| formula | space group | system | functional | remark | result |
|---|---|---|---|---|---|
| Zr3Pd3Zn2Al | Amm2 | - | optB86b-vdW | - | average DOS within approximately ±0.4 eV of the Fermi level 0.686 states/eV per atom |
| Hf2 Se2 Te4 Zr1 | P3m1 | neutral Te monovacancy (site 2 of 4), 36-atom cell | HSE06+D3(BJ) | - | average DOS within approximately ±0.4 eV of the Fermi level 0.203 states/eV per atom |
| Ag1 Cu4 Zn8 | C2/m | neutral H at an interstitial site, 26-atom cell | r2SCAN | - | average DOS within approximately ±0.4 eV of the Fermi level 0.172 states/eV per atom |
| Ge1 Hf2 | I4/mcm | - | r2SCAN | doubtful | average DOS within approximately ±0.4 eV of the Fermi level 0.348 states/eV per atom |
| Ag4 Zn3 | I4/mmm | neutral Ag monovacancy (site 1 of 2), 35-atom cell | r2SCAN | doubtful | average DOS within approximately ±0.4 eV of the Fermi level 0.279 states/eV per atom |
| Mo2 S8 Sn1 Ta1 | P-6m2 | - | r2SCAN+rVV10 | - | average DOS within approximately ±0.4 eV of the Fermi level 0.208 states/eV per atom |
| Pd3Al | I4/mcm | - | r2SCAN | - | average DOS within approximately ±0.4 eV of the Fermi level 0.518 states/eV per atom |
| Ir1 Ni7 | Fm-3m | - | HSE06 | - | average DOS within approximately ±0.4 eV of the Fermi level 0.343 states/eV per atom; spin polarization near the Fermi level -40.72 %; largest local magnetic moment (spin contribution) 1.142 μB |
| Y2Ir3Si5 | C2/c | Zn substituting for Si (site 3 of 3), 1 in 20 | HSE06 | - | average DOS within approximately ±0.4 eV of the Fermi level 0.238 states/eV per atom |
| C3 Nb3 Ta2 Ti1 | R3 | neutral Ti monovacancy, 36-atom cell | r2SCAN+D3(BJ) | - | average DOS within approximately ±0.4 eV of the Fermi level 0.521 states/eV per atom |
| La1 Pt1 Si2 | Cmcm | neutral La monovacancy, 32-atom cell | LDA | - | average DOS within approximately ±0.4 eV of the Fermi level 0.423 states/eV per atom |
| Cu4 In2 Mg1 Ti1 | P4/mmm | neutral In-on-Cu antisite, 32-atom cell | PBEsol | - | average DOS within approximately ±0.4 eV of the Fermi level 0.347 states/eV per atom |
| Fe1 Mn7 | Fm-3m | neutral Fe monovacancy, 32-atom cell | LDA | - | average DOS within approximately ±0.4 eV of the Fermi level 1.459 states/eV per atom; total spin magnetic moment of the cell 0.000 μB; largest local magnetic moment (spin contribution) 0.000 μB |
| ScHf3Ir12 | P4/mmm | neutral Ir vacancy (site 1 of 5), 32-atom cell | v2-sregTM | - | average DOS within approximately ±0.4 eV of the Fermi level 0.809 states/eV per atom |
| antiperovskite Sc<sub>3</sub>InN | Pm-3m | - | HSE06 | - | average DOS within approximately ±0.4 eV of the Fermi level 0.391 states/eV per atom |
| Hf1 S1 Te7 Zr3 | P3m1 | Ti-for-Hf substitution, 1 in 4 | r2SCAN+D3(BJ) | - | average DOS within approximately ±0.4 eV of the Fermi level 0.242 states/eV per atom |
| Fe4 W1 Zn1 | F-43m | Mn-for-Fe substitution, 1 in 16 | PBEsol | - | average DOS within approximately ±0.4 eV of the Fermi level 0.978 states/eV per atom; spin polarization near the Fermi level -10.21 %; total spin magnetic moment of the cell 20.87 μB; largest local magnetic moment (spin contribution) 1.557 μB |
| BaAg2ZnF8 | P-1 | - | r2SCAN+rVV10 | - | average DOS within approximately ±0.4 eV of the Fermi level 0.404 states/eV per atom |
| C1 N1 Ti2 | P-1 | - | BEEF-vdW | - | average DOS within approximately ±0.4 eV of the Fermi level 0.330 states/eV per atom |
| Mg1 Pd9 Ta2 | P4/mmm | Mo-for-Ta substitution, 1 in 8 | r2SCAN | - | average DOS within approximately ±0.4 eV of the Fermi level 0.249 states/eV per atom; spin polarization near the Fermi level 30.87 %; largest local magnetic moment (spin contribution) 1.735 μB |
| Ge9 Sn5 | Imm2 | - | HSE06 | - | average DOS within approximately ±0.4 eV of the Fermi level 0.048 states/eV per atom |
| Ca1 Fe1 Ge2 Ir1 | I-4m2 | Zn-for-Fe substitution, 1 in 5 | r2SCAN+rVV10 | - | average DOS within approximately ±0.4 eV of the Fermi level 0.512 states/eV per atom; spin polarization near the Fermi level -7.88 %; total spin magnetic moment of the cell 10.9 μB; largest local magnetic moment (spin contribution) 2.787 μB |
| B20 PdAl | - | Ni-for-Al substitution, 1 in 16 | r2SCAN | - | average DOS within approximately ±0.4 eV of the Fermi level 0.375 states/eV per atom |
| Si2 Ta1 | P3<sub>1</sub>12 | Bi-for-Ta substitution, 1 in 9 | r2SCAN-L | - | average DOS within approximately ±0.4 eV of the Fermi level 0.317 states/eV per atom |
| PtPd6Au | P4/mmm | Cu substituting for Pt, 1 in 4 | r2SCAN+rVV10 | - | average DOS within approximately ±0.4 eV of the Fermi level 1.398 states/eV per atom |
| Al1 Mg1 Pt6 | P4/mmm | neutral Pt-on-Al antisite, 32-atom cell | vdW-DF-cx | - | average DOS within approximately ±0.4 eV of the Fermi level 0.810 states/eV per atom |
| La8 P1 Sn5 | I-4 | - | r2SCAN+SOC | - | average DOS within approximately ±0.4 eV of the Fermi level 0.661 states/eV per atom |
| Co1 Cu1 Pd1 Pt1 | P4mm | Ni-for-Co substitution, 1 in 8 | PBEsol | - | average DOS within approximately ±0.4 eV of the Fermi level 0.906 states/eV per atom; spin polarization near the Fermi level -47.01 %; largest local magnetic moment (spin contribution) 1.996 μB |
| Pt2 Si1 | P31m | Ta-for-Pt substitution (11-fold site), 1 in 18 | vdW-DF3-opt1 | - | average DOS within approximately ±0.4 eV of the Fermi level 0.289 states/eV per atom |
| Si3 Ti1 W1 Zr3 | P-6c2 | Hf-for-Zr substitution, 1 in 12 | r2SCAN+SOC | - | average DOS within approximately ±0.4 eV of the Fermi level 0.548 states/eV per atom |
| Cr1 Pt2 V1 | P4/mmm | - | LDA | doubtful | average DOS within approximately ±0.4 eV of the Fermi level 0.819 states/eV per atom; spin polarization near the Fermi level -1.64 %; largest local magnetic moment (spin contribution) 1.529 μB; E<sub>mix</sub> (ref. VPt and CrPt, both P4/mmm) -40.20 meV atom⁻¹ |
| IrPt4Ni5 | P4/mmm | Pd substituting for Pt (site 2 of 2), 6.25% Pd | PBEsol | - | average DOS within approximately ±0.4 eV of the Fermi level 1.525 states/eV per atom; spin polarization near the Fermi level -17.65 %; total spin magnetic moment of the cell 9.729 μB; largest local magnetic moment (spin contribution) 0.627 μB |